Formula & Symmetry & Case & Functional & Remark & Result \\
\hline
HfZrO4 & Pc & Rh_Hf, net magnetization 0 μB (q = -3), 1 μB (q = -4), metastable geometry for q = -3 & DD-r²SCAN + one-dimensional multiphonon theory with HSE06 coupling & it has rearranged away from the named sites; a lower electronic state was found; one charge is never the lowest (negative U); the repulsion is overstated; such values missed their lab check badly, and real capture can be far faster & direct multiphonon capture cross-section at 300 K (electron capture at charge -3) 2e-20 cm² \\
3C-SiC & - & W_Si, overall spin moment 1 μB when the defect charge is +1, 2 μB when it is 0 & DD-r²SCAN + one-dimensional multiphonon theory with HSE06 coupling & other routes probably dominate; such values missed their lab check badly, and real capture can be far faster & direct multiphonon capture cross-section at 300 K (electron capture at charge +1) 4.3e-20 cm² \\